crystal & space group & system & method & remark & result \\
\hline
SiO2 (amorphous, ordinary density, from bond switching) & - & reaction Si-O + HF → Si-F + H-O of one molecule with one Si-O bond, lowest among the bonds of this kind examined & rev-vdW-DF2 on r2SCAN+rVV10 geometries & the same calculation in r2SCAN+rVV10 missed its lab check on reaction energies; the glass is a bond-switching model & ΔE_rxn (vs. free molecule + empty glass, negative = favourable) -1.01 eV \\
amorphous In-Ga-Zn-O (In:Ga:Zn = 2:1:1) & - & Ga atom (with a share of the trapped electrons; neighbours O at 1.91, 1.94 and 2.02 Å; nearest metal Zn at 2.48 Å; 1.62 Å from the defect) at an O vacancy (charge 0; the missing O was bonded to 1 Ga and 2 Zn; nearest metals Ga at 1.6 Å, Zn at 1.6 Å, Zn at 2.8 Å, Zn at 3.0 Å and Zn at 3.3 Å) & r2SCAN ΔSCF & not checked against measurements; a learned potential made the glass & core-electron binding energy shift ΔCEBE of Ga 2p from the Ga mean in the defect-free film -0.30 eV \\
hexagonal ZrB2 & P6/mmm, no. 191 & v_B^0, B chemical potential set to that of the pure element & r2SCAN & not checked against measurements & formation enthalpy 3.21 eV \\
thermal ALD of Mo on Mo(110) from MoO2Br2, then HCHO & - & doses: 10 Pa for 2 s then 100 Pa for 10 s, with 5 s purges & a mean-field microkinetic model on optB88-vdW//rev-vdW-DF2 (worse than guessing on published processes) & this model missed its lab check; saturation is unsure, as dense layers rebuild the surface; no growth of Mo, with solid MoO2 favoured; that may be false, as this functional puts deposition too far uphill & net Mo growth per cycle at 300 °C 0.00 atoms/nm²; net Mo growth per cycle at 400 °C 0.00 atoms/nm² \\
amorphous InGaZnO4 (cooled at 3 K/ps) & - & O atom (bonded to 2 In and 1 Zn; 2.52 Å from the defect) at interstitial H (charge -1; as a hydroxyl; nearest metals Zn at 2.4 Å, Ga at 2.5 Å, In at 2.6 Å, In at 2.7 Å and Zn at 3.0 Å) & HSE06 on r2SCAN geometries & such values missed their lab check; a learned potential made the glass; it may ionize in a larger cell; metals trap two of the electrons, and in HSE06 such forms are almost never as stable as charge +1; includes a lasting rearrangement of the glass & electric quadrupole coupling constant C_Q of the O-17 nucleus 4.43 MHz \\
antipolar orthorhombic (Pbca) HfO2 with Ba on 6.25% of the cation sites and compensating vacancies on 3.12% of the O sites & - & stress-free, one quasi-random Hf30Ba2O62 cell & r2SCAN+rVV10 & - & Bader charge of Ba (average) 1.53 e; Bader charge of Hf (average) 2.72 e; Bader charge of O (average) -1.36 e \\
Cu2O(100) with 5.6 bridging OH per 100 Å² (model for the native oxide on copper) & - & reaction C4H12NOSi* + H* → C4H13NOSi at a full inhibitor layer of bis(dimethylamino)dimethylsilane (bound by SiMe2(NMe2)2 + H* → SiC4H12N* + C2H7N; 1.4 per nm²), supercell area of 1.43 nm² & HSE06-D3(BJ)//r2SCAN+rVV10 & r2SCAN+rVV10 missed its lab check on layers' densities and losses; its electronic state is in doubt & reaction energy after desorption of the gaseous product 4.46 eV; desorption energy of the gaseous by-product 1.97 eV \\
clean Cu(111) & - & isopropoxodimethylaluminium adsorbed on a full inhibitor layer of acetylacetone (enol) (bound by Hacac → C5H7O2* + ½ H2; 2.7 per nm²), supercell area of 1.48 nm² & transition-state theory on rev-vdW-DF2//r2SCAN+rVV10 & not checked against measurements; the inhibitors move aside, over an unknown barrier; with estimated vibrations & Arrhenius activation energy for molecular desorption (250 °C) 1.21 eV; lg(k_des/s⁻¹), molecular desorption, T = 150 °C 4.2; lg(k_des/s⁻¹), molecular desorption, T = 250 °C 7.0; lg(k_des/s⁻¹), molecular desorption, T = 350 °C 8.8 \\
Si-Si scission by F⁻(aq) (Si model cluster: Si(OH)F2-SiH3) & - & extra explicit waters: 3, etchant: 1 M, mechanism: associative & DLPNO-CCSD(T)/CBS//B3LYP-D4 plus ωB97M-V/SMD solvation & this method missed its lab check & G_rel of the reactant complex (RC) at 25 °C, with the infinitely separated reactants set to zero 14.5 kJ/mol; Gibbs energy change from the separated reactants to the first intermediate (adduct) at 25 °C -5.3 kJ/mol; G_rel of the second TS (Si–Si bond rupture, 25 °C, zero at the isolated reactants) 69.9 kJ/mol; relative free energy of the bond-cleaved second intermediate bearing a new group on its center (25 °C, sum of isolated reactants set to zero) 48.7 kJ/mol; ΔG(TS3, 2 H transfers) vs. separated reactants at 25 °C 50.4 kJ/mol; ΔG of the product complex vs. separated reactants (25 °C) -121.8 kJ/mol \\
polar o-phase of ZrO2 (space group Pca2_1) doped with V at 12.5% of cation sites and charge-balanced by vacancies on 3.12% of cation sites & - & σ = 0, one Zr27V4O64 SQS supercell, coherent polarization reversal with polar/spacer layer exchange & r2SCAN & not checked against measurements & ferroelectric switching barrier 41.1 meV per formula unit; ΔE(reversed − initial), same dopant site occupancy 27.6 meV per formula unit; spontaneous polarization P_s (half the switched charge along c) 38.8 μC/cm2 \\
2H-AlN & - & vacancy-assisted diffusion of substitutional germanium on aluminum sites, path: the lowest for long-range travel within one plane, charge -2 & r2SCAN & a rival form or path lies close; not checked against measurements & lowest principal value of the elastic dipole difference, saddle point minus orientation-averaged ground state (positive = expansive) -12.4 eV; intermediate principal value of the saddle-point elastic dipole tensor relative to the orientation-averaged ground state (positive = expansive) 0.2 eV; maximum eigenvalue of the elastic dipole difference P_saddle − ⟨P_gs⟩, with ⟨ ⟩ the average over orientations (positive = expansive) 6.1 eV \\
gas-phase reaction e + TaO(OH) → Ta(OH) + O⁺ + 2e & - & - & ωB97M-V//ωB97X-D3(BJ) & not checked against measurements; spin-contaminated & 0 K thermochemical threshold energy 21.78 eV \\
dissociative electron capture by gaseous HfF2(OH) to give HfF(OH) + F⁻ & - & - & ωB97M-V//ωB97X-D3(BJ) & not checked against measurements & 0 K thermochemical threshold energy 3.21 eV \\
layered hexagonal (held flat) GaN with Ca on 4.17% of the cation sites and Ta on 2.08% of the cation sites & - & stress-free, one quasi-random Ga45Ca2TaN48 cell & r2SCAN+rVV10 & - & ECN of Ga 3.6; average bond length of Ga 1.950 Å; ECN of Ca 4.6; average bond length of Ca 2.242 Å; ECN of Ta 4.2; average bond length of Ta 1.986 Å \\
beta-Si3N4 & - & vanadium at the silicon position, net spin moment: 2 μB for charge -1, 3 μB for charge -2 & HSE06 & such energies were too low in their lab check & vertical photoionisation energy for electron release from charge state -2 1.41 eV; E_em for hole capture at q = -2 (vertical, if radiative) 4.35 eV; E_opt (vertical), hole photoionization to the valence band from charge -1 5.76 eV \\
the reaction SiHCH3* → CH3* + SiH* on Si-terminated Mo3Si(110) & - & - & rev-vdW-DF2 & not checked against measurements & reaction energy with each species adsorbed separately 0.36 eV \\
bare Ru(0001) & - & reaction Ta(NMe2)5 → Ta(NMe2)4* + NMe2* (Ta(NMe2)5 = pentakis(dimethylamido)tantalum) at a full inhibitor layer of (dimethylamino)trimethylsilane (bound by SiMe3(NMe2) → SiC5H14N* + ½ H2; 1.9 per nm²), 1.57 nm² cell, gas at 10 Pa & transition-state theory on optB88-vdW//r2SCAN+rVV10 & not checked against measurements; a product has no bond to the surface, and might desorb; the inhibitors move aside, over an unknown barrier; the product can fall back, so it assumes a further step that takes 1 s; with estimated vibrations & log10 of the net turnover frequency in s⁻¹ at 150 °C, neglecting competing reactions -25.4; log10 of the net turnover frequency in s⁻¹ at 250 °C, neglecting competing reactions -21.9; log10 of the net turnover frequency in s⁻¹ at 350 °C, neglecting competing reactions -19.6 \\
gas-phase dissociative electron attachment e⁻ + SnMeI3 → SnMeI2 + I⁻ & - & - & B2GP-PLYP-D3(BJ)//ωB97X-D3(BJ) & not checked against measurements & 0 K thermochemical threshold energy -0.34 eV \\
hexagonal Ge & P6_3/mmc, no. 194 & γ-line for a rigid shift of 1/3[1-100] on the (0001) plane, glide-set slip & r2SCAN & - & magnitude of the slip displacement vector 2.308 Å \\
Si-O bond cleavage in Si(OH)3-OH by HF2⁻ in aqueous solution & - & 1 further explicit water, etchant at 1 mol/L, associative path & PBE0-D3(BJ)/SMD//B3LYP-D4 & this method missed its lab check; with so few waters the separated reactants lie too high, so the etchant seems too reactive & G_rel of the reactant complex (RC) at 25 °C, with the infinitely separated reactants set to zero 4.3 kJ/mol; activation free energy from the separated reactants to the first transition state (Si–F bond formation) at 25 °C 42.9 kJ/mol; relative Gibbs energy of the intermediate adduct (25 °C, separated reactants taken as zero) 26.5 kJ/mol; ΔG(separated reactants → TS2) for Si–O bond cleavage with transfer of hydrogen at 25 °C 31.1 kJ/mol; ΔG of the product complex vs. separated reactants (25 °C) -3.8 kJ/mol \\
a Ga dangling bond (backed by two As and one O) near the interface of Al2O3 on Ga-terminated GaAs(001) & - & 0.5 Å into the GaAs from interface 2, the lower cation-terminated (001) face of GaAs against Al2O3, total charge +1, reaction: Ga-H + H on an anion → bare Ga + H2 & HSE06 & one path at one site in one model; not checked against measurements & E_a,fwd 0.89 eV; reverse energy barrier 0.29 eV; reaction energy (negative = exothermic) 0.60 eV \\
Rh_6 cluster on TiN(111) with NH at 100% of the next-layer N sites & - & most stable flat-lying geometry & r2SCAN+rVV10 & a lower flat form between the capping groups may have been missed; an idealized termination & minimum Rh–Rh distance within the cluster 2.29 Å; distance to the nearest surface H atom 2.01 Å; cluster charge by Bader (QTAIM) partitioning -0.36 e; net Hirshfeld spin moment of the cluster 7.4 μ_B; cluster adhesion energy referenced to the unrelaxed gas-phase cluster in its supported shape (positive means bound) 2.30 eV \\
rhombohedral ZrCl & R-3m, no. 166 & r²SCAN geometry & LAK + Boltzmann transport with a constant relaxation time & the same calculation in r2SCAN missed its lab check on Hall coefficients for a constant mean free path; without dispersion, so weakly bound layers or chains may lie too far apart; the lattice has imaginary phonons at 295 K in one or more functionals; the mean Hall coefficient's sign depends on the scattering that is assumed; so anisotropic that a polycrystal's value can lie far from the mean; numerically unsure, as it hardly conducts in one direction & ordinary Hall coefficient for B ∥ a and ω_cτ ≪ 1 at 295 K (R_H < 0 for electrons) -90.7 ×10⁻¹⁰ m³/C; weak-field ordinary Hall constant at 295 K for a c-axis field (positive if hole-like) 71.3 ×10⁻¹⁰ m³/C; orientationally averaged weak-field ordinary Hall coefficient at 295 K -36.7 ×10⁻¹⁰ m³/C \\
amorphous In-Ga-Zn-O (In:Ga:Zn = 2:1:2) & - & H atom (neighbours Zn at 1.71 Å (which has 3 O), Zn at 1.73 Å (3 O); nearest O at 2.71 and 2.90 Å) at an O vacancy holding two H (charge +2; as one H on metal and a hydroxyl; the missing O was bonded to 1 In, 1 Ga and 2 Zn; nearest metals Zn at 1.8 Å, Zn at 2.0 Å, Ga at 2.2 Å, In at 2.9 Å and Zn at 3.3 Å) & HSE06 on r2SCAN geometries & such values missed their lab check, which had only other elements; a learned potential made the glass & nuclear quadrupole coupling constant C_Q of ²H -0.041 MHz; quadrupole asymmetry parameter η 0.88 \\
gaseous CoCl(NH2)⁺ & - & quintet, cation of: amidochlorocobalt & B2GP-PLYP-D3(BJ)//ωB97X-D3(BJ) & the triplet is spin-contaminated, so the true gap may differ much; a ground state's spin is unsure & ΔE(quintet → triplet) excluding zero-point energy 0.02 eV \\
monoclinic HfZrO4 & Pc, no. 7 & Cu_Hf, polar orthorhombic phase, Hf and Zr in alternate (001) planes, charge +1, spin 2, about C1 symmetry, nucleus: O with 1 Cu at 1.94 Å and 2 Zr at 2.04 to 2.16 Å, 1.94 Å from the atom with the most spin & HSE06 & this charge is never the stable one; a lower, rearranged state exists & ¹⁷O hyperfine coupling (A_xx + A_yy + A_zz)/3 -14.7 MHz; ¹⁷O axial hyperfine parameter b with A∥ = a + 2b -10.6 MHz; quadrupolar coupling constant χ of oxygen-17 -6.04 MHz; η 0.38; spin density integrated over the atom's Voronoi cell 0.257 electrons; PAW-sphere s spin population of the atom 0.009 electrons \\
gaseous SiH(SH) & - & name: hydrido(sulfanyl)silicon & ωB97M-V without VV10//ωB97X-D3(BJ) & - & permanent dipole moment (PDM) 0.66 D \\
Si-terminated C11b WSi2(001) with a flat, clean surface & - & cut with its top layer 1.29 Å above the next (W) layer, primitive surface cell & LAK + Boltzmann transport & the same calculation in r2SCAN missed its lab check on pure metals & 1 - p (0 for a specular surface) 0.000; surface-scattering contribution to the resistivity–thickness product per surface, thick-film limit 0.02 μΩ cm nm; fraction of drift momentum lost in electron scattering, 1 - p, before relaxation (0 if specular) 0.000; fully diffuse value of one surface's contribution to (ρ − ρ_0)d in a thick film 57.15 μΩ cm nm \\
Si(100)-(2×1), with one Cl on each dimer atom & - & etch step (*Si)2(*SiCl)Si• + FNO(g) → (*Si)2(*SiCl)SiF + NO(g) (the dangling bond taking F from FNO), 1.18 nm² cell & HSE06-D3(BJ)//r2SCAN+rVV10 with a ωB97M-V cluster correction & not checked against measurements; its electronic state is in doubt & E(adsorbed products) − E(separated reactants) -3.24 eV; desorption energy of the gas-phase product 0.07 eV \\
3C-SiC & F-43m & Sc on C's site, charge +3, Sc relaxed off the site, like an interstitial beside a vacancy, no free-carrier scattering, 1e20 defects/cm³ & r2SCAN + T-matrix and Boltzmann transport & this method missed its lab check on dopants that give free carriers; rough, as an atom is too loosely held to be harmonic & mean inverse phonon lifetime at 2 THz from the defect mass difference alone 0.097 ns⁻¹; mean inverse phonon lifetime at 3 THz from the defect mass difference alone 0.57 ns⁻¹; mean inverse phonon lifetime at 4 THz from the defect mass difference alone 2.3 ns⁻¹; mean inverse phonon lifetime at 6 THz from the defect mass difference alone 23 ns⁻¹; mean inverse phonon lifetime at 8 THz from the defect mass difference alone 90 ns⁻¹; mean inverse phonon lifetime at 12 THz from the defect mass difference alone 34 ns⁻¹ \\
gas-phase dissociative ionization e⁻ + GaH(OiPr) → Ga(OiPr) + H⁺ + 2 e⁻ & - & - & PBE0-D3(BJ)//ωB97X-D3(BJ) & not checked against measurements & 0 K thermochemical threshold energy 14.68 eV \\
Co(iPr-dad) adsorbed on Si-terminated CoSi2(111) & - & iPr-dad: 1,4-diisopropyl-1,4-diazabutadiene & rev-vdW-DF2 & - & smallest bond length between Co of the adsorbate and Si of the surface 2.28 Å; shortest bond from adsorbate Co to surface Co 2.55 Å; smallest bond length between N of the adsorbate and Si of the surface 1.86 Å; maximum C-C bond length within the adsorbate 1.53 Å; d(Co–N) in the adsorbate 2.05 Å; maximum C-N bond length within the adsorbate 1.51 Å \\